Formula; Space group; Method; Result; experiment
ordered In0.6Al0.2Ga0.2Sb; Cm; MACE-MPA-0 (machine-learned potential); formation energy per atom -0.13 eV per atom; -
Au2PbPSb; Amm2; GGA-PBEsol; formation energy per atom 0.06 eV per atom; -
Eu2IrZn3; P63/mmc; PBE+U; magnetization M 2.39 μB/atom; -
yttrium tantalate; P-4m2; HSE06@PBE; theoretical band gap 4.39 eV; YTaO4 (phase not stated): optical gap = 5.1 eV (absorbance spectrum)